DFT results

When Ca on Al's site next to Zn on Al's site in alpha-Al2O3 in R-3c (in its lowest form at each charge) is calculated with DFT-HSE06 (remark: not checked against measurements), the acceptor ionization energy (0/−) is 1.30 eV, the pressure derivative of the (0/-1) level position above the valence-band maximum is -7 meV/GPa and the pressure derivative of the (0/-1) level depth below the conduction-band minimum is 58 meV/GPa. We ran transition-state theory on r2SCAN+rVV10 with PBEsol's prefactor on a single Sn adatom at a B step (with a triangular microfacet) of Ti(0001) (remark: this method missed its lab check on barriers; the adatom is metastable, as it's lower once it enters or rearranges the surface) and found that its jump rate per path parallel to the step at its foot, 25 °C is 1.4e+09 s⁻¹, its jump rate per path parallel to the step at its foot, 100 °C is 5.9e+09 s⁻¹, its jump rate per path parallel to the step at its foot, 250 °C is 3.1e+10 s⁻¹ and its jump rate per path parallel to the step at its foot, 400 °C is 7.6e+10 s⁻¹. When substitutional Be on the Ga site next to substitutional Mg on the Ga site in wurtzite gallium(III) nitride in P6_3mc (charge -1, spin 1/2, about C1 symmetry, nucleus: Be with 4 N at 1.79 to 1.83 Å, part of the defect, 1.83 Å from the atom with the most spin) is calculated with DD-PBE0 on HSE06 geometries, the A_iso(⁹Be) is 4.35 MHz, the axial hyperfine constant (A∥ − a_iso)/2 of the ⁹Be nucleus is -0.90 MHz, the quadrupole interaction constant eQV_zz/h for ⁹Be is 0.40 MHz and the spin-up minus spin-down electron count in the atom's Voronoi cell is -0.003 electrons. When the reaction RhCp(CO)2* → Rh(cyclo[CCHCHCHCH])(CO)2* + H* on Rh(211) precovered with 7.3 CO per nm² (1.78 nm² cell) is calculated with rev-vdW-DF2 (remark: this method missed its lab check on clean surfaces' barriers; the barrier may be too high, as the path starts above the reactants' lowest state), the activation barrier relative to the adsorbed reactant is 1.06 eV and the apparent activation energy relative to the gas-phase reactant is -2.42 eV. We ran r2SCAN+rVV10 on the band of the O-H stretch of hydrogen-bonded OH bonded to Hf and two La (one mode per cell) at the reacting site after the step O-HfCl3* + H2O → O-HfCl2(OH)* + HCl (earlier: HfCl4 binds at O-H and loses Cl as HCl) on hydroxylated hexagonal La2O3(0001), with 10.0 OH per nm² (1.2 nm² cell) (remark: not checked against measurements; one of several forms of this termination; the product may have lower forms) and found that its IR band intensity per simulation cell (electric field along the surface normal) is 0.0 km/mol. When an O atom (neighbours Ga at 1.81 Å (which has 4 O), Ga at 1.85 Å (5 O), Ga at 1.96 Å (3 O); 2.5 Å from the defect) at an O vacancy (charge 0; the missing O was bonded to 2 Ga; nearest metals Ga at 1.4 Å, Ga at 1.6 Å, Ga at 2.7 Å, Ga at 3.6 Å and Ga at 3.6 Å) in amorphous Ga2O3 is calculated with DFT-r2SCAN (remark: such values missed their lab check; a learned potential made the glass), the C_Q (e²qQ/h) of ¹⁷O is 6.78 MHz and the ηQ is 0.37. We ran transition-state theory on RPBE with r2SCAN+rVV10's prefactor on a single W adatom at a B step (with a triangular microfacet) of Cu(111) (remark: the same calculation in r2SCAN+rVV10 missed its lab check on barriers; the adatom is metastable, as it's lower once it enters or rearranges the surface; functionals disagree on its spin; only a scale, as the barrier is under 3 kT) and found that its intralayer hop rate per path on the terrace, 25 °C is 3.3e+11 s⁻¹, its intralayer hop rate per path on the terrace, 100 °C is 4.1e+11 s⁻¹, its intralayer hop rate per path on the terrace, 250 °C is 5.3e+11 s⁻¹ and its intralayer hop rate per path on the terrace, 400 °C is 6.1e+11 s⁻¹. When the etch reaction PbF2(s) + HI(g) → PbFI(g) + HF(g) of bulk solid PbF2 in Fm-3m is calculated with RPBE//r2SCAN+rVV10 (remark: only r2SCAN+rVV10 has a lab check's verdict), the total reaction energy per atom removed is 0.79 eV. We ran RPBE//rev-vdW-DF2 on the reaction of adsorbed MoBr4 with adsorbed Si to form adsorbed MoBr3 and adsorbed SiBr on the Si-terminated (110) facet of Mo5Si3 (remark: only an estimate, as no saddle converged; the top lies below the separated reactants or products) and found that its activation energy relative to the separately adsorbed reactants is -0.14 eV. When C interstitial near the interface of SiO2 on the (0001) and (000-1) faces of 4H-SiC, model 3 (interface 1, 4H-SiC(0001) (Si face) against a-SiO2, site 4.9 Å into the SiO2, nearest neighbours 1 O + 1 Si for charge +2 and 1 O + 2 Si for charge -1) is calculated with DFT-HSE06 (remark: one site in one model; shallow levels aren't counted; includes a wider rearrangement of the stack; the defect moves or rebonds away from this site; its depth differs with its charge), the stable charge state q at EF = EV (4H-SiC) is 2 e and the equilibrium charge state at EF = EC in 4H-SiC is -1 e. When AlCl adsorbed on Al/Cu-terminated η2-CuAl(001) (axes b < c < a) is calculated with r2SCAN+rVV10//rev-vdW-DF2 (remark: the same calculation in rev-vdW-DF2 missed its lab check on binding energies), the G_ads (harmonic), 10 Pa, 200 °C is -0.95 eV, the G_ads (harmonic), 10 Pa, 300 °C is -0.71 eV and the G_ads (harmonic), 10 Pa, 400 °C is -0.47 eV. We ran TASK on nitrogen vacancy (V_N) in the vicinity of the Al2O3/Al0.25Ga0.75N(0001) interface (6.1 Å into the Al0.25Ga0.75N from interface 2 (N-face (000-1) Al0.25Ga0.75N against Al2O3), site bonded to 1 Al + 3 Ga) (remark: one site in one model; a metastable level in HSE06; the same calculation in HSE06 missed its lab check) and found that its ε(+3/+2) − E_VBM, Al0.25Ga0.75N is 0.28 eV.